DFT results

Q: What does r2SCAN+rVV10 give for the ligand transfer F* + SnCl4 → Cl* + SnFCl3, which hands Cl to a top Zn atom (originally bonded to 5 F) on ZnF2(110) (1.65 nm² cell)?
A: The interatomic Cl-Zn distance in the activated complex (bond made by the reaction) is 2.38 Å, the interatomic Sn-F distance in the activated complex (bond made by the reaction) is 2.06 Å, the interatomic Sn-Cl distance in the activated complex (bond cleaved by the reaction) is 3.52 Å and the ω<sub>imag</sub> at the TS, lower bound on its absolute value is 24 1/cm.